Calculated properties

| compound | space group | case | theory | remark | result |
|---|---|---|---|---|---|
| CsPt2Se3 | R-3m | - | r²SCAN, of the electrons alone, at long wavelengths | - | birefringence 1.142; refractive index 2.900 |
| rhombohedral Lu$_{5}$PtTe$_{4}$ | R$\bar{3}$m | - | r²SCAN+rVV10 | - | volume 26.5 Å³ per atom |
| monoclinic LiCa$_{2}$CuSb$_{4}$ | Pm | - | r²SCAN+rVV10, for the best-conducting or the mean polarisation | - | energy of the lowest plasmon for the best-conducting or the mean polarisation 2.78 eV |
| rhombohedral SrAl$_{2}$Sb$_{2}$O$_{7}$ | R32 | - | r²SCAN | - | formation energy -2.53 eV per atom |
| SrCu2Zn | R-3m | - | PBEsol | - | formation energy -0.13 eV per atom |
| monoclinic YBiO$_{2}$Cl$_{2}$ | P2$_{1}$/m | - | r²SCAN+D4 | - | formation energy -2.50 eV per atom |
| Ba3Ho4O9 | R32 | - | r²SCAN | - | formation energy -3.51 eV per atom |
| orthorhombic KNaTe | Pnma | temperature: 300 | Boltzmann equation in PET-MAD, on a structure that the potential relaxed and DFT didn't | - | share of the lattice thermal conductivity that is tunnelling between modes at 300 K by the Boltzmann equation in a learned potential 8 %; share of the heat-carrying phonons' scattering that is by four-phonon collisions at 300 K by the Boltzmann equation in a learned potential 10 %; free path beyond which half of the heat is carried at 300 K by the Boltzmann equation in a learned potential 16.4 nm |
| rhombohedral Ag$_{5}$Ge | R32 | - | r²SCAN with the coupling to phonons | - | Sommerfeld coefficient γ in r2SCAN 6.41 mJ/(mol K²) |
| rhombohedral Na$_{2}$CuSbCl$_{6}$ | R3 | - | r²SCAN+rVV10 | - | static dielectric constant 8.5 |
| orthorhombic HgO | - | - | the Bethe-Salpeter equation (on r²SCAN's bands) | - | binding energy of the lowest singlet exciton by the Bethe-Salpeter equation 0.311 eV; height of the lowest singlet exciton above the lowest triplet 120.0 meV |
| tetragonal CsKNa$_{2}$Te$_{2}$ | P4mm | - | HSE06 | - | computed band gap 2.74 eV |
| orthorhombic NaLiBeF$_{4}$ | Pnma | - | r²SCAN | without LO-TO splitting | highest zone-center phonon frequency 891 cm⁻¹ |
| PbHgF4 | R-3m | - | HSE06 | - | computed least direct gap 4.25 eV |
| hexagonal TiPd$_{3}$ | P6$_{3}$/mmc | - | r²SCAN | - | width of the hyperbolic range of photon energy 0.00 eV; chroma C* 2; lightness L* 83; redness a* 2; yellowness b* -1; least plasma energy over polarisations 2.71 eV |
| tetragonal Ti$_{2}$Ag$_{2}$In | I4/mmm | - | r²SCAN | - | largest atomic moment 0.98 μB; magnetisation 0.00 T; size of the spin polarisation at Fermi level 0.0 %; lead of parallel spins over the best other order -16 meV per magnetic atom |